First-principles data

When one impact of a neutral 25 eV Kr atom on GaN(0001) surface with Cl at three-quarter coverage with respect to the top Ga layer (incident along the normal, on a line that passes 1.42 Å from Cl 1.8 Å above the top and 0.16 Å from Ga 0.1 Å below the top, slab at 0 K, depths below the host's highest atom, negative above it) is calculated with r²SCAN molecular dynamics (remark: one trajectory, not a mean), the projectile depth at 66.5 fs is -1.40 Å, the projectile depth at 145.1 fs is -1.64 Å, the projectile depth at 209.7 fs is -2.83 Å, the projectile depth at 285.5 fs is -4.70 Å and the projectile depth at 330.4 fs is -6.00 Å.
When one impact of a neutral 75 eV Ar atom on Cl-Si(100)(2×1) with one Si-Cl bond on each dimer atom (incident along the normal, aimed at a point 0.1 Å from the highest Si atom, on a line that passes 0.75 Å from Cl 1.9 Å above the top and 0.10 Å from Si at the top, slab at 0 K, depths below the host's highest atom, negative above it) is calculated with r²SCAN molecular dynamics (remark: one trajectory, not a mean), the projectile depth at 0.7 fs is -5.51 Å, the projectile depth at 4.1 fs is -4.86 Å, the projectile depth at 7.5 fs is -4.21 Å, the projectile depth at 11 fs is -3.56 Å, the projectile depth at 14.8 fs is -2.92 Å and the projectile depth at 15.7 fs is -2.80 Å.
When one impact of a neutral 25 eV F atom on fluorinated monoclinic HfO<sub>2</sub>(-111) with 18.3 × 10¹⁴ F atoms/cm² (incident along the normal, aimed at a point 0.1 Å from the highest Hf atom, on a line that passes 0.54 Å from F 1.8 Å above the top and 0.10 Å from Hf at the top, slab at 0 K, depths below the host's highest atom, negative above it) is calculated with r²SCAN molecular dynamics (remark: one trajectory, not a mean), the projectile depth at 0.6 fs is -4.54 Å, the projectile depth at 4.5 fs is -3.91 Å, the projectile depth at 8.5 fs is -3.28 Å, the projectile depth at 12.9 fs is -2.66 Å, the projectile depth at 14.4 fs is -2.50 Å and the projectile depth at 19.7 fs is -2.14 Å.
We ran r²SCAN molecular dynamics on one impact of a neutral 50 eV Ar atom on amorphous SiO<sub>2</sub> (1.4 free OH nm⁻²) (incident along the normal, aimed at a point 0.1 Å from the highest Si atom, on a line that passes 1.28 Å from O at the top and 1.96 Å from H 0.1 Å above the top, slab at 0 K, at the moment of the greatest force on the projectile) (remark: the slab is thin for this impact; one trajectory, not a mean; a learned potential made the glass) and found that its projectile depth below the topmost host atom (negative if above) is -0.27 Å.
When one impact of a neutral 25 eV H atom on reconstructed clean β-Si<sub>3</sub>N<sub>4</sub>(0001) (incident along the normal, on a line that passes 1.78 Å from N 0.8 Å below the top and 0.46 Å from Si 1.9 Å below the top, slab at 0 K, depths below the host's highest atom, negative above it) is calculated with r²SCAN molecular dynamics (remark: one trajectory, not a mean), the projectile depth at 0.1 fs is -1.46 Å, the projectile depth at 1 fs is -0.83 Å, the projectile depth at 1.9 fs is -0.20 Å, the projectile depth at 2.9 fs is 0.43 Å, the projectile depth at 3.8 fs is 1.05 Å and the projectile depth at 4.4 fs is 1.30 Å.
We ran r²SCAN molecular dynamics on one impact of a neutral 25 eV Ar atom on initially bare TiN(100), after 5.6 exchanges per nm² of N for O (incident along the normal, aimed at a point 0.1 Å from the highest Ti atom, on a line that passes 0.10 Å from Ti 0.2 Å below the top and 1.94 Å from N at the top, slab at 0 K, depths below the host's highest atom, negative above it) (remark: one trajectory, not a mean) and found that its projectile depth at 1.2 fs is -4.02 Å, its projectile depth at 7.1 fs is -3.37 Å, its projectile depth at 13 fs is -2.72 Å, its projectile depth at 18.9 fs is -2.07 Å, its projectile depth at 24.9 fs is -1.46 Å and its projectile depth at 28.7 fs is -1.17 Å.
When one impact of a neutral 25 eV Ar atom on free monolayer of h-BN (incident along the normal, aimed at a point 0.1 Å from the middle of the widest gap between the top atoms, on a line that passes 1.35 Å from N at the top and 1.38 Å from B at the top, slab at 0 K, depths below the host's highest atom, negative above it) is calculated with r²SCAN molecular dynamics (remark: one trajectory, not a mean), the projectile depth at 75.9 fs is -1.46 Å and the projectile depth at 100.5 fs is -2.08 Å.
We ran r²SCAN molecular dynamics on one impact of a neutral 35 eV Ar atom on slab of Si<sub>0.5</sub>Ge<sub>0.5</sub>(100)-(2×1) with one Cl at each end of every surface dimer (incident along the normal, aimed at a point 0.1 Å from the highest atom, which is Cl, on a line that passes 0.10 Å from Cl 2.0 Å above the top and 0.75 Å from Ge at the top, slab at 0 K, depths below the host's highest atom, negative above it) (remark: one trajectory, not a mean) and found that its projectile depth at 1 fs is -5.71 Å, its projectile depth at 6 fs is -5.06 Å, its projectile depth at 11 fs is -4.41 Å, its projectile depth at 16.2 fs is -3.76 Å, its projectile depth at 21.4 fs is -3.27 Å and its projectile depth at 25.9 fs is -3.08 Å.